First-principles data

| crystal | space group | system | method | remark | result | lab value |
|---|---|---|---|---|---|---|
| InNiO3 | R3c | (11-20) surface, 7.8 Å film | PBEsol | - | net magnetic moment μ 0.20 Bohr magnetons per atom | - |
| D019 InTi<sub>3</sub> | - | - | r2SCAN | - | cell parameter a 5.901 Å; unit-cell parameter c 4.770 Å; D<sub>calc</sub> 5.966 g/cm3; ⟨d<sub>NN</sub>⟩ 2.927 Å; separation of the closest pair of atoms 2.924 Å | a = 5.85 Å (Ni3Sn type) |
| Au2SbF8 | C2/m | sheet, 1 layer | rev-vdW-DF2 | - | density of states within about 0.2 eV of the Fermi energy 0.057 states/eV per atom | - |
| Al<sub>3</sub>Rh<sub>2</sub>Ru | P4/mmm | - | LDA | - | density of states within about 0.4 eV of the Fermi energy 0.314 states/eV per atom | - |
| GaIr<sub>2</sub> | P2/m | Rh-for-Ir substitution (next to 6 Ga and 7 Ir), 1 in 16 | HSE06 | - | density of states within about 0.4 eV of the Fermi energy 0.354 states/eV per atom | - |
| Ir<sub>3</sub>La<sub>2</sub>Si<sub>4</sub>Ti | C222 | In-for-Si substitution (site 2 of 3), 1 in 12 | vdW-DF2 | - | substitution energy E<sub>sub</sub> 1.25 eV | - |
| CoNi3Ge2Si2 | Amm2 | Al substituting for Co, 1 in 4 | r2SCAN | - | density of states within about 0.4 eV of the Fermi energy 0.310 states/eV per atom | - |
| AgAuIn<sub>2</sub>Ni | P3m1 | - | PBEsol | - | density of states within about 0.4 eV of the Fermi energy 0.495 states/eV per atom | - |
| Ca<sub>3</sub>Ga<sub>2</sub>Pt<sub>4</sub> | C2/m | - | vdW-DF-cx | doubtful | density of states within about 0.2 eV of the Fermi energy 0.468 states/eV per atom | - |
| Ag2SeS3Ta2O14 | Pm | - | r²SCAN+D3(BJ) | - | formation energy referenced to the Cmcm phases of AgSe<sub>2</sub>TaO<sub>7</sub> and AgS<sub>2</sub>TaO<sub>7</sub> 0.988 meV atom⁻¹ | - |
| Hf3ZrRh2 | P4mm | - | r²SCAN+SOC | - | density of states within about 0.4 eV of the Fermi energy 0.723 states/eV per atom | - |
| Ni4CuAl3 | P4/mmm | (110) surface, 6.1 Å film | LDA | doubtful: it includes the strain energy of another functional's geometry | surface energy γ 2.03 J/m2 | - |
| Au<sub>9</sub>Mg<sub>2</sub>Mn | P4/mmm | neutral Au-site vacancy (site 1 of 4), 24-atom cell | PBEsol+DMFT | - | long-time d-shell moment in the paramagnet (maximum over sites) 3.835 μ_B; largest equal-time local magnetic moment of any d shell 3.886 μ_B | - |
| Cd<sub>2</sub>HgSe<sub>2</sub>Te | Cm | (010) face, 4.4 Å film | HISS | - | ionization potential (IP) 6.25 eV | - |
| Cs3IrO4 | I4/mmm | Cl substituting for O, 1 in 16 | PBEsol | doubtful: the moment doesn't fit the electron count, so bands are partly filled on this k-mesh | calculated energy gap between occupied and unoccupied states 0.000 eV | - |
| CGaNb<sub>2</sub> MAX phase | - | Zr-for-Nb substitution, 1 in 16 | r2SCAN | - | density of states within about 0.4 eV of the Fermi energy 0.383 states/eV per atom | - |
| rutile O<sub>2</sub>Pb | - | (100) face, 7.5 Å film | PBEsol | - | ionization potential (IP) 7.62 eV | - |
| MoReSe<sub>6</sub>Ta | Cm | isolated sheet, 3 layers | LDA | doubtful | ionization potential (IP) 5.15 eV | - |
| Rh<sub>2</sub>SrZn<sub>2</sub> | I4/mmm | - | PBEsol | - | V/N 18.5 A^3/atom | - |
| Hf<sub>3</sub>S<sub>5</sub>Te<sub>3</sub>Zr | Pm | neutral Hf-site vacancy (4-fold site), 24-atom cell, from the pure elements | LDA | doubtful: it includes the strain energy of another functional's geometry | E<sub>f</sub> 5.31 eV | - |
| Na<sub>2</sub>Pb<sub>2</sub>S<sub>3</sub> | P-1 | Sb-for-Pb substitution, 1 in 10 | r²SCAN+SOC | doubtful: it includes the strain energy of another functional's geometry | substitution energy E<sub>sub</sub> 1.24 eV | - |
| CoIrRu<sub>2</sub> | P-6m2 | Pt-for-Co substitution, 12.5% Pt | HSE03 | doubtful: the cells may be in different spin or electronic states, so their differences needn't come from the stated change | near-E<sub>F</sub> spin polarization -1.08 %; total magnetic moment per cell 19.51 μ_B | - |
| Au<sub>2</sub>RhY | P4/mmm | Hf-for-Y substitution, 1 in 8 | r2SCAN | - | substitution energy E<sub>sub</sub> 0.72 eV | - |
| AsTiV | P4/nmm | (100) face, 8.9 Å film | PET-MAD-S 1.6 (machine-learned potential) | - | surface energy γ 2.22 J/m2 | - |
| Al<sub>5</sub>Ba<sub>5</sub>Si | P-6m2 | neutral Ba-site vacancy (16-fold site), 44-atom cell | r2SCAN | - | average outward relaxation of the first-neighbor shell around the defect -0.031 Å; maximum displacement of a host atom from its unrelaxed position 0.289 Å | - |
| PRhTa | P31m | neutral P-site vacancy (3-fold site), 27-atom cell, from the pure elements | TM | doubtful: it includes the strain energy of another functional's geometry | E<sub>f</sub> 4.09 eV | - |
| B<sub>2</sub>Ba<sub>2</sub>CaS<sub>3</sub>Se<sub>3</sub> | P1 | - | HSE06 | - | formation energy referenced to the C2/m phases of Ba<sub>2</sub>CaB<sub>2</sub>S<sub>6</sub> and Ba<sub>2</sub>CaB<sub>2</sub>Se<sub>6</sub> 3.541 meV atom⁻¹ | - |
| Ta<sub>2</sub>W | P-3m1 | (0001) face, 8.5 Å film | HSE06 | - | density of states within about 0.2 eV of the Fermi energy 0.727 states/eV per atom | - |
| CdMg4O5 | I-4 | - | N12 | - | V/N 12.3 A^3/atom | - |
| L10 IrNb | - | - | HSE12s | - | density of states within about 0.4 eV of the Fermi energy 0.655 states/eV per atom | - |
| PPd<sub>4</sub> | I4<sub>1</sub>/a | (001) face, 11.1 Å film | r2SCAN | - | surface energy γ 1.56 J/m2 | - |
| GeSi<sub>7</sub> | R-3m | Mg-for-Si substitution (next to 6 Si), 1 in 28 | SG4 | - | substitution energy E<sub>sub</sub> 0.33 eV | - |